According to r2SCAN ΔSCF on r2SCAN+rVV10 geometries, a surface Co atom (bonded to 9 Co, and to Ti of the adsorbate; level with the adsorbate-free surface's top heavy atom; one of 2 alike) beside the adsorbed product of the step Ti(NMe2)4 → Ti(NMe2)3* + NMe2* on bare Co(0001) slab (coverage 1.19 per nm²) (remark: its lab check passed, but had no case like this; its calibration, in a metal, may not carry over; the product may have lower forms; about the mean of a spin-split line) has a core-level Co 2p3/2 binding energy (from the Fermi level, calibrated to one measured line) of 778.40 eV.